Computed values

A Cl atom (bonded to 3 Ir of the surface) of reacted WOCl4 (split into Cl3OW (on Ir) and Cl (on Ir)) on bare Ir(111) (coverage 0.98 per nm²) was studied in r2SCAN ΔSCF on r2SCAN+rVV10 geometries (remark: not checked against measurements; other products may be lower), where its core-level Cl 2p3/2 binding-energy shift (relative to Cl bonded to W in gaseous WOCl4, after adding the adsorbate-free surface's work function) equals -1.74 eV, its initial-state part of the Cl 2p3/2 shift (relative to Cl bonded to W in gaseous WOCl4, after adding the adsorbate-free surface's work function) equals 1.30 eV and its final-state (screening) part of the Cl 2p3/2 shift (relative to Cl bonded to W in gaseous WOCl4, after adding the adsorbate-free surface's work function) equals -3.04 eV.
A Cl atom (bonded to Zr) of intact adsorbed ZrCl4 on clean m-HfO2(-111) (surface concentration Γ = 0.76 nm⁻²) was studied in PBEsol ΔSCF on r2SCAN+rVV10 geometries (remark: not checked against measurements; partly dissociated, with a bond stretched by over 18%), where its core-level Cl 2p3/2 binding-energy shift (relative to Cl bonded to Zr in gaseous ZrCl4) equals -2.19 eV.
A Cl atom (bonded to Ta; Cl-Ta 2.25 Å) of intact adsorbed TaCl5 on α-cristobalite SiO2(101) with 4.9 single silanols per nm² (coverage 0.61 per nm²) was studied in HSE06 ΔSCF on r2SCAN+rVV10 geometries (remark: not checked against measurements), where its core-level Cl 2p3/2 binding-energy shift (relative to Cl bonded to Ta in gaseous TaCl5, 2.27 Å from its heavy neighbour) equals -0.91 eV.
A Cl atom (bonded to 3 Ru of the surface; one of 2 alike) of reacted GeCl4 (split into Cl2Ge (on O and Ru) and 2 × Cl (on Ru)) on Ru(0001), with a quarter layer of O in hcp hollows (2×2) (coverage 0.99 per nm²) was studied in RPBE ΔSCF on r2SCAN+rVV10 geometries (remark: not checked against measurements; other products may be lower), where its core-level Cl 2p3/2 binding-energy shift (relative to Cl bonded to Ge in gaseous GeCl4, after adding the adsorbate-free surface's work function) equals -2.87 eV.
Within RPBE ΔSCF on r2SCAN+rVV10 geometries, a Cl atom (in Cl3Hf; bonded to Hf, and to Ru of the surface) of reacted HfCl4 (split into Cl3Hf (on Al and Ru) and Cl (on Al and Ru)) on clean (110)-oriented RuAl surface (surface concentration Γ = 1.00 nm⁻²) (remark: not checked against measurements; other products may be lower) is found to have a core-level Cl 2p3/2 binding-energy shift (relative to Cl bonded to Hf in gaseous HfCl4, after adding the adsorbate-free surface's work function) of -2.49 eV.
A Cl atom (bonded to Zr, and to Si of the surface) of intact adsorbed ZrCl4 on clean NiSi(010) surface (indexed in Pnma with b as the shortest axis) (surface concentration Γ = 0.89 nm⁻²) was studied in RPBE ΔSCF on r2SCAN+rVV10 geometries (remark: not checked against measurements; the thin slab distorts; the surface is metastable, as it has a lower form; a bond of the surface opens), where its core-level Cl 2p3/2 binding-energy shift (relative to Cl bonded to Zr in gaseous ZrCl4, after adding the adsorbate-free surface's work function) equals -2.12 eV.
A Cl atom (bonded to Ni and 2 Al of the surface; one of 2 alike) of reacted Cl2 (split into 2 × Cl (on Al and Ni)) on bare NiAl(110) (coverage 1.08 per nm²) was studied in PBEsol ΔSCF on r2SCAN+rVV10 geometries (remark: not checked against measurements; other products may be lower), where its core-level Cl 2p3/2 binding-energy shift (relative to Cl bonded to Cl in gaseous Cl2, after adding the adsorbate-free surface's work function) equals -4.28 eV.
Within r2SCAN ΔSCF on r2SCAN+rVV10 geometries, a Cl atom (in Cl3Hf; bonded to Hf) of the adsorbed product of the step HfCl4 → HfCl3* + Cl* on clean α-Al2O3(0001) slab (surface concentration Γ = 0.73 nm⁻²) (remark: not checked against measurements; the product may have lower forms) is found to have a core-level Cl 2p3/2 binding-energy shift (relative to Cl bonded to Hf in gaseous HfCl4) of -2.70 eV, an initial-state part of the Cl 2p3/2 shift (relative to Cl bonded to Hf in gaseous HfCl4) of -1.74 eV and a final-state (screening) part of the Cl 2p3/2 shift (relative to Cl bonded to Hf in gaseous HfCl4) of -0.96 eV.
A Cl atom (bonded to 3 Mo of the surface) of adsorbed atomic Cl on Mo(110), with half a layer of O in threefold hollows (2×1) (coverage 0.89 per nm²) was studied in r2SCAN ΔSCF on r2SCAN+rVV10 geometries (remark: not checked against measurements), where its core-level Cl 2p3/2 binding-energy shift (relative to Cl bonded to H in gaseous HCl, after adding the adsorbate-free surface's work function) equals -3.41 eV, its initial-state part of the Cl 2p3/2 shift (relative to Cl bonded to H in gaseous HCl, after adding the adsorbate-free surface's work function) equals 0.88 eV and its final-state (screening) part of the Cl 2p3/2 shift (relative to Cl bonded to H in gaseous HCl, after adding the adsorbate-free surface's work function) equals -4.29 eV.
A Cl atom (bonded to 3 Pt of the surface) of the adsorbed product of the step MoO2Cl2 → MoO2Cl* + Cl* on pristine platinum (111) substrate (surface concentration Γ = 0.94 nm⁻²) was studied in RPBE ΔSCF on r2SCAN+rVV10 geometries (remark: not checked against measurements; the program warned about the relaxation's electronic state; the product may have lower forms), where its core-level Cl 2p3/2 binding-energy shift (relative to Cl bonded to Mo in gaseous MoO2Cl2, after adding the adsorbate-free surface's work function) equals -2.40 eV.
Within PBEsol ΔSCF on r2SCAN+rVV10 geometries, a Cl atom (bonded to Ta) of intact adsorbed TaCl5 on (0001) surface of β-Si3N4 with NH2 and NH coverages of 6.0 and 6.0 nm⁻² (surface concentration Γ = 0.67 nm⁻²) (remark: not checked against measurements; a bond of the surface opens) is found to have a core-level Cl 2p3/2 binding-energy shift (relative to Cl bonded to Ta in gaseous TaCl5, 2.27 Å from its heavy neighbour) of -4.73 eV.
Within r2SCAN ΔSCF on r2SCAN+rVV10 geometries, a Cl atom (in Cl3Hf; bonded to Hf, and to Zr of the surface; Cl-Hf 2.49 Å, Cl-surface Zr 2.81 Å) of the adsorbed product of the step HfCl4 → HfCl3* + Cl* on clean m-ZrO2(-111) (surface concentration Γ = 0.75 nm⁻²) (remark: not checked against measurements; the product may have lower forms) is found to have a core-level Cl 2p3/2 binding-energy shift (relative to Cl bonded to Hf in gaseous HfCl4) of -1.92 eV, an initial-state part of the Cl 2p3/2 shift (relative to Cl bonded to Hf in gaseous HfCl4) of -0.64 eV and a final-state (screening) part of the Cl 2p3/2 shift (relative to Cl bonded to Hf in gaseous HfCl4) of -1.28 eV.
Within r2SCAN ΔSCF on r2SCAN+rVV10 geometries, a Cl atom (bonded to Mo, and to Si of the surface) of intact adsorbed MoO2Cl2 on clean Si-Co-Si trilayer-terminated CoSi2(111) (surface concentration Γ = 0.91 nm⁻²) (remark: not checked against measurements; partly dissociated, with a bond stretched by over 18%) is found to have a core-level Cl 2p3/2 binding-energy shift (relative to Cl bonded to Mo in gaseous MoO2Cl2, after adding the adsorbate-free surface's work function) of -2.86 eV, an initial-state part of the Cl 2p3/2 shift (relative to Cl bonded to Mo in gaseous MoO2Cl2, after adding the adsorbate-free surface's work function) of -0.32 eV and a final-state (screening) part of the Cl 2p3/2 shift (relative to Cl bonded to Mo in gaseous MoO2Cl2, after adding the adsorbate-free surface's work function) of -2.54 eV.
A Cl atom (bonded to Si of the surface) of reacted BCl3 (split into BCl2 (on Si) and Cl (on Si)) on bare Si(100) p(2×2) surface with tilted dimers (surface concentration Γ = 0.85 nm⁻²) was studied in PBEsol ΔSCF on r2SCAN+rVV10 geometries (remark: not checked against measurements; other products may be lower), where its core-level Cl 2p3/2 binding-energy shift (relative to Cl bonded to B in gaseous BCl3) equals -2.91 eV.
A Cl atom (in C3H7Cl2Si; bonded to Si, and to Cu of the surface) of reacted Si(nPr)Cl3 (split into C3H7Cl2Si (on Cu) and Cl (on Cu)) on pristine copper (111) substrate (surface concentration Γ = 1.14 nm⁻²) was studied in r2SCAN ΔSCF on r2SCAN+rVV10 geometries (remark: not checked against measurements; other products may be lower), where its core-level Cl 2p3/2 binding-energy shift (relative to Cl bonded to Si in gaseous Si(nPr)Cl3, after adding the adsorbate-free surface's work function) equals -2.31 eV, its initial-state part of the Cl 2p3/2 shift (relative to Cl bonded to Si in gaseous Si(nPr)Cl3, after adding the adsorbate-free surface's work function) equals 0.29 eV and its final-state (screening) part of the Cl 2p3/2 shift (relative to Cl bonded to Si in gaseous Si(nPr)Cl3, after adding the adsorbate-free surface's work function) equals -2.60 eV.
Within PBEsol ΔSCF on r2SCAN+rVV10 geometries, a Cl atom (bonded to Al of the surface) of the adsorbed product of the step MoCl4* → MoCl3* + Cl* (earlier: MoCl5 dissociates at its bond to Cl) on pristine aluminum (111) substrate (surface concentration Γ = 0.91 nm⁻²) (remark: not checked against measurements; the product may have lower forms) is found to have a core-level Cl 2p3/2 binding-energy shift (relative to Cl bonded to H in gaseous HCl, after adding the adsorbate-free surface's work function) of -4.76 eV.
Within r2SCAN ΔSCF on r2SCAN+rVV10 geometries, a Cl atom (in Cl3Hf; bonded to Hf, and to Zn of the surface; one of 2 alike) of the adsorbed product of the step HfCl4 → HfCl3* + Cl* on bare wurtzite ZnO(10-10) (coverage 0.75 per nm²) (remark: not checked against measurements; the product may have lower forms) is found to have a core-level Cl 2p3/2 binding-energy shift (relative to Cl bonded to Hf in gaseous HfCl4) of -1.59 eV, an initial-state part of the Cl 2p3/2 shift (relative to Cl bonded to Hf in gaseous HfCl4) of -0.29 eV and a final-state (screening) part of the Cl 2p3/2 shift (relative to Cl bonded to Hf in gaseous HfCl4) of -1.30 eV.
Within RPBE ΔSCF on r2SCAN+rVV10 geometries, a Cl atom (bonded to 3 Rh of the surface) of reacted SiCl2 (split into ClSi (on Rh) and Cl (on Rh)) on bare Rh(111) (coverage 1.01 per nm²) (remark: not checked against measurements; other products may be lower) is found to have a core-level Cl 2p3/2 binding-energy shift (relative to Cl bonded to Si in gaseous SiCl2, after adding the adsorbate-free surface's work function) of -2.40 eV.
Within PBEsol ΔSCF on r2SCAN+rVV10 geometries, a Cl atom (in Cl2MoO; bonded to Mo) of reacted MoOCl4 (split into Cl2MoO (on Co) and 2 × Cl (on Co)) on pristine cobalt (0001) substrate (surface concentration Γ = 1.19 nm⁻²) (remark: not checked against measurements; other products may be lower) is found to have a core-level Cl 2p3/2 binding-energy shift (relative to Cl bonded to Mo in gaseous MoOCl4, after adding the adsorbate-free surface's work function) of -2.42 eV.
A Cl atom (bonded to Mo, and to Al of the surface) of intact adsorbed MoO2Cl2 on clean (10-10)-oriented AlN surface (surface concentration Γ = 1.08 nm⁻²) was studied in HSE06 ΔSCF on r2SCAN+rVV10 geometries (remark: not checked against measurements; partly dissociated, with a bond stretched by over 18%; at best metastable, as a reacted form is lower), where its core-level Cl 2p3/2 binding-energy shift (relative to Cl bonded to Mo in gaseous MoO2Cl2) equals -2.39 eV.
Within r2SCAN ΔSCF on r2SCAN+rVV10 geometries, a Cl atom (bonded to Ga of the surface) of reacted Si2Cl6 (split into Cl5Si2 (on O) and Cl (on Ga)) on amorphous InGaZnO4 surface with OH at an areal density of 6.9 nm⁻² (surface concentration Γ = 0.86 nm⁻²) (remark: not checked against measurements; one small patch, and a learned potential made the glass; the surface is metastable, as it has a lower form; other products may be lower) is found to have a core-level Cl 2p3/2 binding-energy shift (relative to Cl bonded to Si in gaseous Si2Cl6) of -2.94 eV, an initial-state part of the Cl 2p3/2 shift (relative to Cl bonded to Si in gaseous Si2Cl6) of -1.82 eV and a final-state (screening) part of the Cl 2p3/2 shift (relative to Cl bonded to Si in gaseous Si2Cl6) of -1.12 eV.